[TM] MoSiC2 (R3m): DOS near EF (about ±0.4 eV) = 0.398 states/eV per atom
[DFT (r2SCAN)] Ti5MoBi2 (I4/mmm): unit cell dimension a = 4.945 angstrom, unit-cell parameter c = 12.00 angstrom